Relaxed structures from a DFT study of the aqueous cleavage of the Ge-Ge bond of GeH-Ge at a corner of a ten-atom cage cut from germanium and capped with H, as on a (111) face (a cluster model of germanium) by OH⁻; 3 further explicit waters

They can include metastable forms and fragments. Learned potentials proposed many of the starting structures.

The reactants' complex (10 Ge, 23 H and 4 O atoms, charge -1, singlet), relaxed in B3LYP-D4 in a continuum of water:
37
pbc="F F F"
Ge -3.326 1.905 -0.494
Ge -3.818 -0.476 -0.723
Ge -2.529 -1.387 -2.587
Ge -0.143 -1.091 -2.161
Ge 0.311 1.297 -1.942
Ge -0.942 2.212 -0.059
Ge -0.397 1.049 2.015
Ge -0.817 -1.343 1.77
Ge -3.202 -1.639 1.334
Ge 0.42 -2.285 -0.109
O 3.909 -0.729 -1.58
O 3.061 2.87 0.751
O 4.178 0.506 0.708
O 3.143 -0.884 2.671
H -4.164 2.512 0.66
H -3.737 2.657 -1.785
H -5.335 -0.67 -0.996
H -2.931 -0.679 -3.905
H -2.857 -2.891 -2.773
H 0.677 -1.673 -3.344
H 1.824 1.563 -1.783
H -0.135 2.017 -3.241
H -0.629 3.726 0.095
H 1.072 1.315 2.427
H -1.279 1.605 3.162
H -0.428 -2.079 3.08
H -3.543 -3.146 1.211
H -4.035 -1.091 2.521
H 1.944 -2.249 0.153
H 0.036 -3.779 -0.269
H 3.1 -1.251 -1.477
H 3.498 1.951 0.737
H 2.158 2.705 1.057
H 5.121 0.609 0.904
H 4.019 -0.253 -0.687
H 2.233 -0.562 2.748
H 3.543 -0.341 1.909

The products' complex (10 Ge, 23 H and 4 O atoms, charge -1, singlet), relaxed in B3LYP-D4 in a continuum of water:
37
pbc="F F F"
Ge -0.579 2.417 0.144
Ge -0.316 1.116 2.192
Ge 1.985 1.379 2.963
Ge 3.556 0.605 1.264
Ge 3.202 1.825 -0.821
Ge 0.902 1.559 -1.595
Ge 0.469 -0.797 -2.086
Ge -1.142 -1.803 -0.53
Ge -0.78 -1.259 1.836
Ge 3.386 -1.801 0.917
O -2.838 0.732 -2.741
O -3.963 0.311 0.794
O -4.41 -2.914 -2.01
O -2.761 -1.194 -0.974
H -2.054 2.412 -0.33
H -0.226 3.9 0.431
H -1.276 1.676 3.277
H 2.284 2.866 3.285
H 2.203 0.587 4.278
H 5.002 0.879 1.761
H 4.192 1.317 -1.9
H 3.525 3.324 -0.592
H 0.709 2.401 -2.886
H -0.113 -0.907 -3.52
H 1.818 -1.555 -2.12
H -1.13 -3.355 -0.71
H -2.062 -1.64 2.623
H 0.365 -2.088 2.467
H 3.663 -2.56 2.235
H 4.43 -2.271 -0.123
H -2.461 1.499 -2.287
H -3.484 -0.279 0.123
H 1.995 -2.215 0.413
H -4.136 -3.02 -2.932
H -3.746 -2.251 -1.616
H -3.425 1.116 0.827
H -2.782 -0.014 -2.057

An intermediate (10 Ge, 23 H and 4 O atoms, charge -1, singlet), relaxed in B3LYP-D4 in a continuum of water:
37
pbc="F F F"
Ge 2.295 2.736 0.869
Ge 2.698 1.671 -1.291
Ge 1.117 2.528 -2.943
Ge -1.207 2.031 -2.335
Ge -1.522 3.197 -0.201
Ge -0.023 2.36 1.537
Ge -0.405 -0.033 1.882
Ge 1.495 -1.36 1.091
Ge 2.45 -0.756 -1.076
Ge -1.768 -0.413 -2.28
O -2.824 -3.315 1.536
O 1.009 -3.145 1.072
O -1.101 -3.393 -0.668
O -0.638 -3.553 3.202
H 3.27 2.183 1.94
H 2.573 4.258 0.763
H 4.16 1.957 -1.735
H 1.486 1.904 -4.318
H 1.373 4.054 -3.101
H -2.027 2.916 -3.34
H -2.98 3.039 0.314
H -1.294 4.73 -0.329
H -0.29 3.089 2.883
H -0.605 -0.343 3.389
H -1.694 -0.484 1.161
H 2.604 -1.358 2.172
H 1.56 -1.322 -2.204
H 3.829 -1.455 -1.196
H -3.344 -0.11 -2.188
H -1.783 -0.506 -3.884
H -3.088 -2.383 1.573
H 0.306 -3.276 0.386
H 0.027 -3.432 2.473
H -1.781 -3.379 0.046
H -1.202 -2.517 -1.115
H -0.582 -2.733 3.716
H -2.092 -3.389 2.199
